With GGA-PBEsol, we obtain for the (010) surface of SrLaAu3 in Cmcm (14.3 Å film) (remark: doubtful) a WF of 2.7 eV.

Calculations on LiBaBi(100) surface in P4/nmm (10.0 Å thick film) with HISS yield an electron affinity χ of 2.2 eV.

With r²SCAN, we obtain for a Fe dopant on a Nb site in Ta2NbO6 in P4_2/mnm (sublattice concentration 1/4) (remark: doubtful: the cells may be in different spin or electronic states, so their differences needn't come from the stated change) a DOS near E_F (about ±0.4 eV) of 0.219 states/eV per atom.

Calculations on Pb2SnS3(100) surface in Pmmn (12.4 Å thick film) with HSE yield a valence band maximum below the vacuum level of 4.6 eV.

Calculations on Ag2SnSi3As6 in P1 with GGA-PBEsol yield a compression modulus of 65 GPa.

Calculations on LaInAl in Pnma with LDA (remark: doubtful: it includes the strain energy of another functional's geometry) yield a heat of formation of -0.5 eV per atom.

Calculations on VCrGe2O8 in Imm2 with HSE yield a maximum site-projected spin moment of 2.535 μ_B and an E_mix (ref. CrGeO4 and VGeO4, both I41md) of 12.54 meV/atom.

With BEEF-vdW, we obtain for a neutral Co vacancy (site 2 of 5) in Co7Ni5 in Pmm2 (36-atom supercell, Co-rich conditions) (remark: doubtful: it includes the strain energy of another functional's geometry) a ΔE_f of 1.6 eV.

With HSE, we obtain for Sr3Al2Si2(010) surface in Immm (7.1 Å thick film) a calculated energy gap of 0.0 eV.

Calculations on a Zn dopant on a Fe site in NbFe2 in Fd-3m (sublattice concentration 1/16) with HSEsol (remark: doubtful) yield a total spin moment per cell of 33.46 μ_B.

Calculations on Al substituting for Zn (site 3 of 3) in ScZn3InO6 in R3m (1 in 9) with r2SCAN+D3(BJ) yield a substitution energy of -2.7 eV.

With MACE-MPA-0 (machine-learned potential), we obtain for Mg3Pb4S3Se4 in R3m a heat of formation of -0.8 eV per atom.

Calculations on a Si dopant on a Fe site in L12 FePt3 in Pm-3m (sublattice concentration 1/8) with GGA-PBEsol (remark: not the ground state) yield a substitution energy of -0.7 eV.

With GGA-PBEsol, we obtain for VMo2 in C2/m a DOS near E_F (about ±0.2 eV) of 0.547 states/eV per atom, a Hill-averaged shear modulus G_H of 106.1 GPa, a Hill-averaged Young's modulus of 279.6 GPa, a Voigt-Reuss-Hill Poisson ratio ν_VRH of 0.318, a v_L (polycrystal) of 6.542 km/s and a transverse acoustic velocity v_T in polycrystalline form of 3.382 km/s.

Calculations on CaAg2ZnF8 in C2/m with HSE yield a DOS near E_F (about ±0.4 eV) of 0.378 states/eV per atom.

With r²SCAN, we obtain for HgZn4S3Te2(010) surface in Cm (4.1 Å thick film) a valence band maximum below the vacuum level of 5.9 eV.

Calculations on a Cs dopant on a Sr site in SrAgP in P6_3/mmc (sublattice concentration 1/18) with PET-OMAD-S (machine-learned potential) yield a substitution energy of 2.4 eV.

With vdW-DF-cx, we obtain for the (100) surface of YNi2SiP in I4mm (3.9 Å film) a calculated energy gap of 0.0 eV.

Calculations on a Zn dopant on a Cu site (site 4 of 5) in Pt6Cu5 in P1 (sublattice concentration 1/15) with GGA-PBEsol yield a substitution energy of -0.8 eV.

With MACE-MPA-0 (machine-learned potential), we obtain for Rb2LiAlH6(110) surface in Fm-3m (8.4 Å thick film) a surface energy of 0.4 J/m².

Calculations on Cd substituting for Mn in CrMn2Si in Fm-3m (1 in 16) with r²SCAN yield a lattice parameter along the a axis of 5.599 Å, a ⟨d_NN⟩ (dopant site, 8-fold coordination) of 2.556 Å and a volume change per atom of 2.747 %.

With SevenNet-0 (machine-learned potential), we obtain for Co7PdNi2 in P3m1 a compression modulus of 171 GPa.

Calculations on Sc3Pt3CuGe2(10-10) surface in P-62m (22.7 Å thick film) with WC yield a DOS near E_F (about ±0.2 eV) of 0.585 states/eV per atom.

With r²SCAN, we obtain for a neutral Al vacancy (site 6 of 6) in Al6N3P2As in Pm (24-atom cell) a maximum host-atom displacement of 0.502 Å.